First-principles data

compound & symmetry & functional & result \\
\hline
LaAsTe & Pnma, no. 62 & DFT-r2SCAN & mass density 6.53 g/cm³; decomposition energy (negative if stable) -47 meV per atom \\
LuIn7 & P4/mmm & DFT-r2SCAN & mass density 8.08 g/cm³; atomization energy per atom 2.81 eV per atom; DOS(E_F) 0.48 per eV per atom \\
RbSbF6 & Fm-3m & DFT-HSE06 & calculated min. direct gap 8.04 eV \\
Rh2LiB2 & Fddd, no. 70 & DFT-r2SCAN & enthalpy of formation -0.35 eV per atom \\
Al3Ni4Si & R3, no. 146 & DFT-PBE & mass density 5.90 g/cm³; decomposition energy (negative if stable) -8 meV per atom; atomization energy per atom 4.86 eV per atom; DOS(E_F) 0.26 per eV per atom \\
Ge(SeO3)2 & Pa-3 & DFT-r2SCAN & volume 13.2 Å³/atom \\
Au2RbBr7 & P1, no. 1 & r2SCAN+rVV10 & mass density 5.53 g/cm³; atomization energy per atom 2.43 eV per atom \\
GaCuPr2O6 & P2_1/c, no. 14 & DFT-HSE06 & enthalpy of formation -2.32 eV per atom \\